First-principles data

At the rev-vdW-DF2 level, the reaction AlI3* → AlI2* + I* on Al-terminated θ-CuAl2(001) precovered with 15.7 Al per nm² (1.46 nm² cell) shows a Al-I distance in the transition state (breaking bond) of 3.48 Å, a magnitude of the transition state's imaginary frequency (rigid slab) of 25 cm-1, a net Bader charge on the adsorbate in the transition state of -1.17 e and a zero-point correction to the forward barrier of -0.01 eV.
At the rev-vdW-DF2 level, AlCl2I* → AlCl2* + I* on η2-CuAl(001) (Al/Cu-terminated, axis convention b < c < a) shows a Al-I distance in the transition state (breaking bond) of 3.92 Å, a magnitude of the transition state's imaginary frequency (rigid slab) of 25 cm-1, a net Bader charge on the adsorbate in the transition state of -0.59 e and a zero-point correction to the forward barrier of -0.02 eV.